Calculated properties

Calculations on TiCoSi in P21/m with DFT (PBEsol) yield a D(E) averaged from about 0.4 eV below to about 0.4 eV above E_F of 0.746 states/eV per atom, a Voigt–Reuss–Hill shear modulus of 76.17 GPa, an isotropic Young's modulus in the Voigt–Reuss–Hill (VRH) scheme of 202.3 GPa, a Poisson's ratio ν_H in the Hill approximation of 0.328, a longitudinal sound velocity v_l (polycrystalline) of 7.093 km s⁻¹ and a S-wave velocity of the polycrystalline material of 3.591 km s⁻¹.

With SOGGA11, we obtain for L21 GaCo2Hf a D(E) averaged from about 0.4 eV below to about 0.4 eV above E_F of 0.621 states/eV per atom, a spin polarization near the Fermi level of 30.16 % and a maximum local spin moment of 0.559 Bohr magnetons.

Calculations on Cu4YLaO8 in I-4, no. 82 with BLYP (remark: doubtful: the run may have ended in a false, metastable or unconverged electronic or spin state) yield a D(E) averaged from about 0.4 eV below to about 0.4 eV above E_F of 0.443 states/eV per atom and a maximum local spin moment of 0.000 Bohr magnetons.

With r2SCAN meta-GGA, we obtain for PdNiCo6Fe6 in Amm2, no. 38 a D(E) averaged from about 0.4 eV below to about 0.4 eV above E_F of 0.584 states/eV per atom, a spin polarization near the Fermi level of -56.06 % and a maximum local spin moment of 3.014 Bohr magnetons.

With r2SCAN+D3(BJ)+SOC, we obtain for a neutral Au vacancy defect in AgAu2PdCa4 in R-3m, no. 166 (32 atoms/cell) a D(E) averaged from about 0.4 eV below to about 0.4 eV above E_F of 0.540 states/eV per atom.

Calculations on Y replacing Sr in ordered Sr2Sb0.5As0.5 in P4/mmm, no. 123 (on 1 of 16 sublattice sites) with DFT (PBEsol) (remark: doubtful: the average over energy may be far from the value at the Fermi level itself, and can even change the other way) yield a D(E) averaged from about 0.4 eV below to about 0.4 eV above E_F of 0.616 states/eV per atom.

Calculations on a neutral Al vacancy defect in AlAu5Mg4 in P4/mmm, no. 123 (40 atoms/cell) with DFT (PBEsol) yield a D(E) averaged from about 0.4 eV below to about 0.4 eV above E_F of 0.271 states/eV per atom.

With MS-B86bl, we obtain for La replacing Sc in In3RhScMg in Pmma, no. 51 (on 1 of 4 sublattice sites) a D(E) averaged from about 0.4 eV below to about 0.4 eV above E_F of 0.368 states/eV per atom.